DFT results

r2SCAN run on amorphous InGaZnO4 cooled from the melt at 270 K/ps, O atom (bonded to 2 In and 2 Zn; 3.69 Å from the defect) at interstitial H (charge +1; as a hydroxyl; nearest metals Zn at 2.5 Å, Ga at 2.6 Å, In at 2.6 Å, Zn at 2.9 Å and In at 3.1 Å) (remark: such values missed their lab check; a learned potential made the glass) finished: ¹⁷O C_Q = 3.25 MHz, asymmetry parameter of the nuclear quadrupole interaction = 0.71